{"formula": "MoGeSi", "sg": "I4mm", "xc": "r2SCAN meta-GGA", "formation energy from the elements [eV/atom]": -0.26}
{"formula": "orthorhombic Nb2CN", "sg": "Imm2", "xc": "SevenNet-0 (machine-learned potential)", "formation energy from the elements [eV/atom]": -0.55}
{"formula": "rhombohedral ordered In0.5Ga0.5Se", "sg": "R3m", "xc": "PET-OMat-S+D3(BJ) (machine-learned potential)", "formation energy from the elements [eV/atom]": -0.50}
{"formula": "rhombohedral ordered GaTe0.5Se0.5", "sg": "R3m", "case": "two-dimensional crystal, 1-layer slab", "xc": "PBE+D3(BJ)", "formation energy from the elements [eV/atom]": -0.34}
{"formula": "rhombohedral Zr2N2ClBr", "sg": "R3m", "xc": "r2SCAN meta-GGA", "remark": "doubtful: it includes the strain energy of another functional's geometry", "formation energy from the elements [eV/atom]": -2.07}
{"formula": "triclinic Zn5CdW2N8", "sg": "P1", "xc": "PET-OMat-S (machine-learned potential)", "formation energy from the elements [eV/atom]": -0.24}
{"formula": "ZnCdV2O7", "sg": "C2", "xc": "DFT (PBE)", "remark": "doubtful: it includes the strain energy of another functional's geometry", "formation energy from the elements [eV/atom]": -1.93}
{"formula": "InAl3AsSb3", "sg": "R3m", "xc": "r2SCAN meta-GGA", "formation energy from the elements [eV/atom]": -0.29}
{"formula": "rhombohedral GaInO3", "sg": "R3c", "xc": "DFT (PBE)", "formation energy from the elements [eV/atom]": -1.60}
{"formula": "tetragonal In2AlAs3", "sg": "I-4m2", "xc": "MACE-MPA-0 (machine-learned potential)", "formation energy from the elements [eV/atom]": -0.31}
{"formula": "hexagonal CrTaC2", "sg": "P-6", "xc": "DFT-LDA", "formation energy from the elements [eV/atom]": 0.12}
{"formula": "trigonal Mg3Si2GeP6", "sg": "P31m", "xc": "TPSS", "remark": "doubtful: it includes the strain energy of another functional's geometry", "formation energy from the elements [eV/atom]": -0.25}
{"formula": "trigonal Al3NP2", "sg": "P3m1", "xc": "DFT (PBEsol)", "formation energy from the elements [eV/atom]": -0.59}
{"formula": "ZrTiSe4", "sg": "P2/m", "case": "sheet, 1 layer", "xc": "PBE+D3(BJ)", "formation energy from the elements [eV/atom]": -1.09}
{"formula": "orthorhombic GaTeCl", "sg": "Pnnm", "case": "two-dimensional crystal, 1-layer slab", "xc": "PBE+D3(BJ)", "formation energy from the elements [eV/atom]": -0.69}
{"formula": "trigonal InGaAlAs3", "sg": "P3m1", "xc": "DFT (PBE)", "formation energy from the elements [eV/atom]": -0.33}
{"formula": "rhombohedral Au3Y3Se4S2", "sg": "R3", "xc": "DFT (PBE)", "formation energy from the elements [eV/atom]": -1.07}
{"formula": "Hf2ZrSe5Te", "sg": "Cm", "xc": "PET-OMat-S (machine-learned potential)", "remark": "doubtful: it includes the strain energy of another functional's geometry", "formation energy from the elements [eV/atom]": -1.24}
{"formula": "orthorhombic CoNiPtSi6", "sg": "Imm2", "xc": "r2SCAN meta-GGA", "remark": "doubtful: it includes the strain energy of another functional's geometry", "formation energy from the elements [eV/atom]": -0.42}
{"formula": "cubic IrPd3", "sg": "Pm-3m", "xc": "DFT (PBE)", "formation energy from the elements [eV/atom]": 0.15}
{"formula": "NbV4Si3", "sg": "I4/mcm", "xc": "DFT (PBEsol)", "formation energy from the elements [eV/atom]": -0.57}
{"formula": "trigonal Cu2Al3", "sg": "P-3m1", "xc": "DFT (PBE)", "formation energy from the elements [eV/atom]": -0.16}
{"formula": "Al4As3PO16", "sg": "I-4", "xc": "PBE+D3", "formation energy from the elements [eV/atom]": -2.01}
{"formula": "orthorhombic K3Ag6Nb2PS12", "sg": "I222", "xc": "MACE-MPA-0 (machine-learned potential)", "formation energy from the elements [eV/atom]": -0.63}